Computed values

- fluorinated (001) surface of monoclinic ZrO2 with 7.5 bridging F per nm², recoil ejection of ZrF from the surface, kick along the outward normal to the group ZrF as a whole with ligands that it shared with its neighbours, which has 4 Zr-O, 1 Zr-F and 1 F-Zr bonds to the surface and whose Zr lies 1.14 Å below the highest atom, 1.07 nm² cell at 0 K: r2SCAN molecular dynamics (remark: not checked against measurements) est. post-escape outward K.E. of ZrF2O (recoil energy 12.88 eV) 0.74 eV, est. post-escape outward K.E. of ZrF2O (recoil energy 16.85 eV) 4.39 eV, est. post-escape outward K.E. of ZrF2O (recoil energy 28.08 eV) 13.22 eV